ordered Hf0.25Ti0.75N (space group Cmmm), ε_biax = +1% in the (100) plane by TPSS => density of electronic states g(E) within roughly 0.2 eV on either side of the Fermi level 0.421 states/eV per atom
intermetallic Pt4Zn3Ga3 (space group P2/m) by PBE => density of electronic states g(E) within roughly 0.2 eV on either side of the Fermi level 0.371 states/eV per atom
ordered GaTe0.5Se0.5 (space group P-3m1), under biaxial strain of +2% in the (0001) plane, other dimensions fixed by PBE+D3(BJ) => mean NN distance 2.533 Å, shortest Se–X distance (X in the first shell) 2.553 Å, longest Se–X distance (X = first-shell neighbor) 2.553 Å
calcium manganese oxide (Ca5Mn4O12) (space group P-62m) by PBE+U => lattice parameter a 9.493 Å, lattice constant c 3.100 Å
scandium indium gallium oxide (ScInGa2O6) (space group R3) by LDA => ΔHf -2.5 eV/atom
V2AlC MAX phase (space group P63/mmc), +3% strain along [0001], no Poisson relaxation by r²SCAN => mean NN distance 2.212 Å, shortest V–X distance (X in the first shell) 2.019 Å, longest V–X distance (X = first-shell neighbor) 2.019 Å
copper cadmium zinc oxide (CuCd2ZnO4) (space group P3m1) by PBE => total magnetic moment per atom 0.1 Bohr magnetons per atom
K2Mn2O3 (space group P21/c), -0.75% biaxial strain in the (100) plane by PBE => lattice parameter a 6.104 Å, b-axis length 6.404 Å, lattice constant c 6.502 Å, density ρ 3.400 g/cm³, mean NN distance 2.217 Å, shortest O–X distance (X in the first shell) 2.011 Å